orthorhombic Pr2HfS5 (Pnma)
functional: r2SCAN meta-GGA
hole effective mass along c: 0.46 m_0
hole effective mass along the b axis: 0.67 m_0
hole effective mass along [100]: 1.2 m_0

triclinic C30H22Cl6N6Pd (P-1)
functional: r2SCAN+rVV10
hole band mass in a direction inclined at 7° to [001]: 4.9 m_0
hole mass 7° off the (010) normal: 13 m_0
hole band mass in a direction inclined at 9° to [100]: 17 m_0

FeTa2S6 (Cm)
functional: r2SCAN+rVV10
hole effective mass along [100]: 1.8 m_0
hole effective mass along the b axis: 2.4 m_0
out-of-plane hole effective mass (⊥ ab): 17 m_0

monoclinic Tl2DyHoSe4 (P2/m)
functional: r2SCAN+rVV10
out-of-plane hole effective mass (⊥ ab): 0.16 m_0
hole effective mass along [100]: 0.45 m_0
hole effective mass along the b axis: 0.45 m_0

NH4NaLi2(SO4)2 (C2)
functional: r2SCAN meta-GGA
hole effective mass along the b axis: 5.1 m_0

monoclinic GeBr4 (P2_1/c)
functional: r2SCAN+rVV10
valence-band hole effective mass at an angle of 7° to the reciprocal axis a*: 4.0 m_0
hole effective mass along the b axis: 6.4 m_0
hole band mass in a direction inclined at 7° to [001]: 8.1 m_0

tetragonal Ra2Mn2OSe2F2 (I4/mmm)
functional: r2SCAN meta-GGA
m_h* (ab plane): 1.3 m_0

triclinic Na3Np2NbN6 (P-1)
functional: r2SCAN meta-GGA
hole mass 4° off [01−1]: 11 m_0

Ba2AgP (R-3m)
functional: r2SCAN+rVV10
m_h* (ab plane): 1.5 m_0
hole effective mass along c: 1.8 m_0

orthorhombic Mg3Se2S (Immm)
functional: r2SCAN meta-GGA
hole effective mass along [100]: 0.30 m_0
hole effective mass along the b axis: 1.3 m_0
hole effective mass along c: 31 m_0

trigonal FrGdMo2O8 (P-3m1)
functional: r2SCAN+U
m_h* (ab plane): 11 m_0
hole effective mass along c: 4.5 m_0

C16H38Cl2CuN6O8 (P-1)
functional: r2SCAN+rVV10
m*_h (∥ [110]): 34 m_0

orthorhombic perovskite CdHfO3
functional: r2SCAN meta-GGA
hole effective mass along [100]: 2.7 m_0
hole effective mass along c: 3.9 m_0
hole effective mass along the b axis: 5.3 m_0

rhombohedral LuBiSe3 (R3m)
functional: r2SCAN+rVV10
m_h* (ab plane): 1.0 m_0
hole effective mass along c: 0.45 m_0

Bi2RuO6 (C2/m)
functional: r2SCAN meta-GGA
hole effective mass along the b axis: 0.51 m_0
effective hole mass along a direction tilted 19° from the normal to the a–b plane: 4.8 m_0
hole band mass in a direction inclined at 19° to [100]: 7.1 m_0

monoclinic C2H3Cd2N3O5S (C2/c)
functional: r2SCAN+rVV10
hole band mass in a direction inclined at 9° to [100]: 6.2 m_0
hole effective mass along the b axis: 7.8 m_0
effective hole mass along a direction tilted 9° from the normal to the a–b plane: 34 m_0

rhombohedral Y(OH)3 (R-3)
functional: r2SCAN meta-GGA
m_h* (ab plane): 7.1 m_0
hole effective mass along c: 6.1 m_0

monoclinic ZnGe2F6 (C2/c)
functional: r2SCAN meta-GGA
valence-band hole effective mass at an angle of 9° to the reciprocal axis a*: 2.3 m_0
hole band mass in a direction inclined at 9° to [001]: 6.8 m_0
hole effective mass along the b axis: 10 m_0

monoclinic TbYNBr3 (C2/m)
functional: r2SCAN+rVV10
hole effective mass along the b axis: 0.90 m_0

C6H3KN8O9 (P-1)
functional: r2SCAN+rVV10
hole effective mass along [100]: 3.1 m_0

rhombohedral YAlH6 (R-3m)
functional: r2SCAN meta-GGA
m_h* (ab plane): 0.93 m_0
hole effective mass along c: 0.31 m_0

triclinic C30H24CuN6O10S2 (P-1)
functional: r2SCAN+rVV10
effective mass of holes at 5° to the b-axis: 9.6 m_0
hole band mass in a direction inclined at 14° to [001]: 41 m_0

tetragonal CuZn2GaTe4 (I-42m)
functional: r2SCAN+rVV10
m_h* (ab plane): 0.48 m_0
hole effective mass along c: 0.50 m_0

Ba2Co(SeO3)2Cl2 (Pnnm)
functional: r2SCAN+U
hole effective mass along the b axis: 11 m_0
hole effective mass along [100]: 21 m_0
hole effective mass along c: 25 m_0

orthorhombic ZnScCrS4 (Imma)
functional: r2SCAN meta-GGA
hole effective mass along [100]: 0.45 m_0
hole effective mass along the b axis: 3.0 m_0
hole effective mass along c: 19 m_0

monoclinic Cs2RbPaSe4 (P2/m)
functional: r2SCAN+rVV10
hole effective mass along the b axis: 0.94 m_0
hole band mass in a direction inclined at 15° to [001]: 1.0 m_0
valence-band hole effective mass at an angle of 15° to the reciprocal axis a*: 1.7 m_0

BiReO4(OH)2 (P1)
functional: r2SCAN meta-GGA
hole mass 20° off [1−1−1]: 0.95 m_0
hole mass 24° off the (010) normal: 2.4 m_0
hole band mass in a direction inclined at 19° to [100]: 4.8 m_0

triclinic C18H36B20Cu2 (P-1)
functional: r2SCAN+rVV10
hole mass 3° off [111]: 5.5 m_0
hole mass 18° off [1−10]: 46 m_0

trigonal KCaAlH6 (P312)
functional: r2SCAN meta-GGA
m_h* (ab plane): 2.6 m_0
hole effective mass along c: 2.4 m_0

orthorhombic Na4H2O (Pbam)
functional: r2SCAN meta-GGA
hole effective mass along c: 1.0 m_0

monoclinic VHP2O7 (P2_1)
functional: r2SCAN+U
hole effective mass along [100]: 3.4 m_0
hole effective mass along the b axis: 6.1 m_0

monoclinic CdZnTe2 (Cm)
functional: r2SCAN+rVV10
hole effective mass along the b axis: 0.30 m_0
effective hole mass along a direction tilted 27° from the normal to the a–b plane: 0.59 m_0
hole band mass in a direction inclined at 27° to [100]: 1.1 m_0